Computed values

r²SCAN gives Au3 Pd3 Pt2 (Immm) a Pd 4d contribution to N(EF) in states per eV per Pd atom of 1.15, a Pt 5d contribution to N(EF) in states per eV per Pt atom of 1.46 and an Au 5d contribution to N(EF) in states per eV per Au atom of 0.32.
r²SCAN predicts that Ba2OsN4 (P21/m) has a closest Os–N contact distance of 1.78 Å and a closest Ba–N contact distance of 2.74 Å.